Calculated properties

- Fe8Ni3Pt2Rh3 (Amm2), fixed Fe8Co3Pt2Ni3 cell: GGA-PBEsol net magnetic moment 1.5 μB per atom
- NbCu2 (Fd-3m): LDA density of states within about 0.2 eV of the Fermi level 1.474 states/eV per atom, largest spin moment on one atom 0.000 μB
- CoFe6W (Fmmm): LDA (remark: doubtful) volume 10 Å³ per atom
- chalcopyrite As2CdGe, biaxial ε_∥ = -3.6%, (100) plane: PET-OMat-S (machine-learned potential) energy relative to the unstrained cell 16.81 meV/atom, mean in-plane stress, positive in tension -2.941 GPa
- MnRh2Sc (P4/mmm): GGA-PBEsol volume 15 Å³ per atom
- Ni3SbSn2 (Cmcm): r²SCAN lattice constant a 11.87 Å, lattice constant b 6.819 Å, lattice constant c 5.040 Å, density 8.717 g/cm³, mean distance to the nearest neighbour 2.558 Å
- Pb2S3SeSn2 (I4/mmm): r²SCAN density 6.511 g/cm³, mean distance to the nearest neighbour 2.951 Å, lattice constant a 5.950 Å, lattice constant c 11.91 Å, mean distance from the Pb site to its 6 nearest neighbours 2.977 Å
- TaW3Mo4Ru4Pt4 (Immm), -3% biaxial strain in the (001) plane: r²SCAN longest distance from W to its first shell of neighbours 2.778 Å, strain normal to the (001) plane 2.771 %
- Zn8AlGa (C2/m), -1.5% biaxial strain in the (001) plane, other dimensions held: r²SCAN (remark: doubtful) energy relative to the unstrained cell 4.260 meV/atom
- AlMn (P4/mmm), under uniaxial strain of -2.25% in the [001] direction, other dimensions fixed: r²SCAN net magnetic moment 1.3 μB per atom
- Br (Cmce), at a pressure of 2 GPa: r2SCANh calculated band gap 2.5 eV
- CuSn3 (Pm-3m): SCAN calculated band gap 0.0 eV
- CoF6Ga (R-3), under uniaxial strain of +1.5% in the [0001] direction, other dimensions fixed: v2-sregTM spin polarisation near the Fermi level -99.99 %, largest spin moment on one atom 3.194 μB
- BrISn (Pnma): LDA hole mass (harmonic mean over directions) 0.562 m_e
- Kr (Fm-3m), at 1 GPa: rVV10 mean electron effective mass 0.39 electron masses [experimental value: Kr (solid, Fm-3m) at ambient pressure: electron mass 0.5 m_e (from Wannier series of methyl iodide impurity, impurity absorption spectra)]
- GaMn7 (I4/mmm): rMS-RPBEl density of states within about 0.2 eV of the Fermi level 0.810 states/eV per atom, spin polarisation near the Fermi level 39.09 %, largest spin moment on one atom 1.917 μB
- NaGaW2O8 (P-3m1): GGA-PBEsol elastic constant C33 46.58 GPa, elastic constant C44 11.97 GPa, median energy of the optical transitions 7.928 eV, Poisson's ratio (Hill average) 0.325, longitudinal speed of sound in a polycrystal 3.759 km/s, transverse speed of sound in a polycrystal 1.914 km/s
- ordered GaSe0.5S0.5 (Cm), uniaxially strained by -2% along [100]: HSE06+D3 volume 25 Å³ per atom
- AsIn4PSb2 (Ama2): SCAN (remark: doubtful: it includes the strain energy of another functional's geometry) energy relative to the I-42m order -0.067 meV/atom
- GeTi2 (I4/mcm): HSEsol volume 16 Å³ per atom
- BeCd2SeTe2 (Imm2): HSE06 mean electron effective mass 0.14 electron masses
- Ni5Al6 (Immm): PET-OMat-S (machine-learned potential) shear modulus (Hill average) 70.89 GPa, Young's modulus (Hill average) 182.2 GPa, Poisson's ratio (Hill average) 0.285, longitudinal speed of sound in a polycrystal 6.625 km/s, transverse speed of sound in a polycrystal 3.633 km/s, elastic Debye temperature 515.5 K
- CdCuZn2O4 (P2/m), at 8 GPa: r²SCAN density of states within about 0.2 eV of the Fermi level 0.416 states/eV per atom
- LaNiRhSbSn (P4/nmm): PET-OMat-S (machine-learned potential) formation energy -0.8 eV per atom
- AgNbO4Rb2 (I-42m): HSE06 formation energy -1.9 eV per atom
- Cd3HgTe8Zn4 (R3m), +3.6% shear deformation between [0001] and [1-100]: GLLB-SC calculated smallest direct gap 0.941 eV
- L12 Al3Ti, biaxial ε_∥ = -0.75%, (001) plane: MN15-L density of states within about 0.2 eV of the Fermi level 0.531 states/eV per atom, mean Fermi velocity 5.525 10⁵ m/s
- GeMnRhRu (F-43m): LDA lowest optical phonon at the zone centre (negative if imaginary) 192.6 cm⁻¹
- AuBaLuS2Te (Cmcm): PET-MAD-S 1.6+D3(BJ) (machine-learned potential) volume 27 Å³ per atom
- C2N2Nb3V (P3m1): SevenNet-l3i5 (machine-learned potential) shear modulus (Hill average) 130.2 GPa, Young's modulus (Hill average) 340.9 GPa, elastic constant C11 440.4 GPa, elastic constant C12 192.2 GPa, elastic constant C13 183.2 GPa, elastic constant C33 749.5 GPa
- MoSe2 (C2/m), biaxial ε_∥ = +0.75%, (100) plane: r2SCAN+rVV10 energy relative to the unstrained cell 1.409 meV/atom, mean in-plane stress, positive in tension 1.404 GPa
- Fe3MnSn4 (R3): PBEsol+DMFT calculated band gap 0.0 eV